First-principles data

Formula & System & Functional & Remark & Result \\
\hline
bare amorphous InGaZnO4 & C atom (in C2H6N; bonded to 3 H and N; one of 2 alike) of reacted ZrCp(NMe2)3 (split into C9H17N2Zr (on O and Zn) and C2H6N (on Ga)), coverage 0.86 per nm² & r2SCAN ΔSCF on r2SCAN+rVV10 geometries & its lab check passed, but had no case like this; one small patch, and a learned potential made the glass; other products may be lower & C 1s binding energy (referenced to the vacuum level of the adsorbate-free surface, calibrated to one measured line) 291.09 eV \\
gaseous (1,3-cyclohexadiene)(methylcyclopentadienyl)iridium (Ir(MeCp)(chd)) & C atom (bonded to H, 2 C and Ir; C-C 1.44 to 1.52 Å, C-Ir 2.13 Å; one of 2 alike), isolated molecule & RPBE ΔSCF on r2SCAN+rVV10 geometries & its lab check passed, but lacked some of these elements & carbon 1s ionisation energy referred to the vacuum level and calibrated against one measured line 289.43 eV; carbon 1s core-electron binding energy shift (ΔCEBE) from C bonded to 4 H in gaseous CH4 -1.41 eV \\
bare Ru(0001) & C atom (in C9H15Pt; bonded to H, 2 C and Pt, and to Ru of the surface; C-C 1.46 to 1.48 Å, C-Pt 2.42 Å, C-surface Ru 2.24 Å; one of 2 alike) of the adsorbed product of the step Pt(MeCp)Me3 → C9H15Pt* + H* (Pt(MeCp)Me3 dissociates at a C-H bond of the ring's methyl), coverage 0.99 per nm² & PBEsol ΔSCF on r2SCAN+rVV10 geometries & its lab check passed, but had no case like this; the product may have lower forms & BE(C 1s) relative to the Fermi edge with single-line experimental calibration 284.74 eV \\
hydroxylated hexagonal La2O3(0001) (10.0 OH/nm²) & C atom (in C6H18HfN3; bonded to 3 H and N; one of 6 alike) of the adsorbed product of the step O-H* + Hf(NMe2)4 → O-Hf(NMe2)3* + HNMe2, coverage = 0.83/nm2 & HSE06 ΔSCF on r2SCAN+rVV10 geometries & its lab check passed, but had no case like this; one of several forms of this termination; the surface is metastable, as it has a lower form; the product may have lower forms; a little less sure, as it converged slowly & C 1s binding energy (referenced to the vacuum level of the adsorbate-free surface, calibrated to one measured line) 288.95 eV \\
hydroxylated monoclinic HfO2(-111) surface (2.3 terminal OH/nm², 2.3 bridging OH/nm²) & C atom (bonded to 2 H and 2 C; one of 2 alike) of intact adsorbed butanal, coverage = 0.76/nm2 & PBEsol ΔSCF on r2SCAN+rVV10 geometries & its lab check passed, but had no case like this; a bond of the surface opens & C 1s binding energy (referenced to the vacuum level of the adsorbate-free surface, calibrated to one measured line) 289.73 eV \\
bare RuAl (110) substrate & C atom (bonded to H and 2 C, and to Ru of the surface) of intact adsorbed acetylacetone (enol), coverage = 1.00/nm2 & RPBE ΔSCF on r2SCAN+rVV10 geometries & its lab check passed, but had no case like this & BE(C 1s) relative to the Fermi edge with single-line experimental calibration 284.30 eV \\
Si(100)-(2×1):Cl with Cl–Si–Si–Cl dimers & C atom (in C2H4O; bonded to 3 H and C) of reacted MeCHO (inserted into a surface Si-Si bond), coverage = 0.85/nm2 & r2SCAN ΔSCF on r2SCAN+rVV10 geometries & other products may be lower & C 1s binding energy (referenced to the vacuum level of the adsorbate-free surface, calibrated to one measured line) 289.90 eV \\
amorphous SiO2 with 4.1 Si-CH3 per nm² & C atom (in C4H8O; bonded to 3 H and C) of reacted butanal (turned into C5H11O (with CH3 from the slab, on Si)), coverage 0.69 per nm² & r2SCAN ΔSCF on r2SCAN+rVV10 geometries & its lab check passed, but had no case like this; one small patch, and a learned potential made the glass; other products may be lower & C 1s binding energy (referenced to the vacuum level of the adsorbate-free surface, calibrated to one measured line) 289.73 eV \\
O-covered Mo(110) (0.50 ML, threefold sites, 2×1) & C atom (bonded to 3 H and N; one of 8 alike) of intact adsorbed Sn(NMe2)4, coverage = 0.89/nm2 & r2SCAN ΔSCF on r2SCAN+rVV10 geometries & its lab check passed, but had no case like this; the hole is probably overscreened in this small cell; a charge-transfer final state, so the main line may lie higher & BE(C 1s) relative to the Fermi edge with single-line experimental calibration 285.81 eV \\
bare (0001) β-Si3N4 & C atom (bonded to 2 O and C, and to N of the surface) of intact adsorbed acetic acid, coverage = 0.67/nm2 & r2SCAN ΔSCF on r2SCAN+rVV10 geometries & its lab check passed, but had no case like this; the surface is metastable, as it has a lower form; at best metastable, as a reacted form is lower & C 1s binding energy (referenced to the vacuum level of the adsorbate-free surface, calibrated to one measured line) 294.60 eV \\
bare monoclinic-phase ZrO2 (-111) substrate & C atom (bonded to O and 2 C) of intact adsorbed acetylacetone (enol), coverage = 0.75/nm2 & PBEsol ΔSCF on r2SCAN+rVV10 geometries & its lab check passed, but had no case like this; at best metastable, as a reacted form is lower & C 1s binding energy (referenced to the vacuum level of the adsorbate-free surface, calibrated to one measured line) 291.13 eV \\
bare W(110) slab & C atom (in CO; bonded to O, and to 3 W of the surface) of the adsorbed product of the step W(CO)6 → W(CO)5* + CO*, coverage = 0.88/nm2 & RPBE ΔSCF on r2SCAN+rVV10 geometries & its lab check passed, but had no case like this; the product may have lower forms & BE(C 1s) relative to the Fermi edge with single-line experimental calibration 284.62 eV \\